DFT results

According to HSE06, Si(Hf) in orthorhombic hafnium dioxide (Pca21) (total spin moment of 1 μB in the -1 charge state and 0 μB in the -2 charge state) (remark: such values missed their lab check) has a PL FWHM (0 K, hole capture, initial charge -2) of 0.61 eV.

According to HISS, Br(O) in monoclinic gallia (at the O site with 3 Ga neighbors (average distance 1.91 Å), spin moment 1 μB in the +2 charge state and 0 μB in the +1 charge state) (remark: one charge is never the lowest (negative U)) has a ΔQ (+2/+1) of 3.25 amu^½ Å and a max. atomic displacement, +2/+1 of 0.22 Å.

At the r2SCAN molecular dynamics level, one impact of a neutral 50 eV Xe atom on bare Si(100), with buckled dimers (p(2×2)) (incident along the normal, aimed at a point 0.1 Å from the highest Si atom, on a line that passes 0.10 Å from Si at the top and 1.82 Å from Si 1.4 Å below the top, slab at 0 K) (remark: the slab is thin for this impact; one trajectory, not a mean) shows a largest depth attained by Xe along the inward normal from the uppermost host atom (negative above it) of 5.56 Å.

At the RPBE on r2SCAN geometries level, zinc interstitial in amorphous ZrB2 (inserted into the largest voids, then relaxed, average over sites) (remark: the same calculation in r2SCAN missed its lab check; a learned potential made the glass; single hops understate the barrier to diffusion) shows a smallest single-jump activation barrier of 1.76 eV and a solution energy at the transition state of the lowest-barrier hop (bulk Zn reference) of 2.47 eV.

According to r2SCAN+rVV10, the ligand transfer F* + HfCl4 → Cl* + HfFCl3, which hands Cl to a top Zn atom (originally bonded to 4 F and 1 O) on fluorinated wurtzite ZnO(10-10) with 11.9 F/nm² (periodic surface cell, 1.34 nm² in area) (remark: this method missed its lab check on barriers; a higher saddle may lie on the way; a more strongly bound state lies off this path; the saddle may be that of another motion; the surface is metastable, as it has a lower form) has an effective activation energy E_a,eff (largest uphill climb from any state to a later one, desorption included) of 1.60 eV.

According to rev-vdW-DF2, a single H-for-Ir substitution 0.6 Å under the terminating Si plane of IrSi(011) (b<a<c, H to one side of the vacancy, vacancy creation included) (remark: metastable, as the impurity lies lower away from the site) has a Δz of H from the topmost clean-surface atoms (positive outward) of -0.57 Å, a displacement Δr of H from its nominal lattice site of 1.14 Å, a minimum H–Ir interatomic distance of 1.66 Å, a minimum H–Si interatomic distance of 1.98 Å, a net Bader charge of H of -0.15 e and a Δr_max (host atoms) of 0.60 Å.

At the r2SCAN+rVV10//rev-vdW-DF2 level, Al(CH3)2Cl* → Al(CH3)Cl* + CH3* on Al-terminated Al3Ti(110) with 17.1 preadsorbed Al atoms/nm² (slab area 1.4 × 10⁻¹⁴ cm² per cell) (remark: the same calculation in rev-vdW-DF2 missed its lab check on clean surfaces' barriers; the barrier may be too high, as the path starts above the reactants' lowest state) shows a transition-state energy relative to the adsorbed reactant of 0.21 eV and an E_a,app (from the gas-phase reactant) of -0.69 eV.

At the HSE06 ΔSCF on r2SCAN geometries level, a Zn atom (with a share of the trapped electrons; neighbours O at 1.99, 2.01 and 2.11 Å; nearest metal Zn at 2.53 Å; 1.3 Å from the defect) at an O vacancy (charge 0; the missing O was bonded to 1 Ga and 2 Zn; nearest metals Zn at 1.3 Å, Ga at 1.6 Å, Zn at 1.7 Å, Zn at 3.4 Å and Ga at 3.5 Å) in amorphous gallium zinc oxide with an atomic Ga:Zn ratio of 1:2 (remark: not checked against measurements; a learned potential made the glass) shows a Zn 2p core-level binding energy shift relative to the Zn average in the defect-free film of 0.11 eV.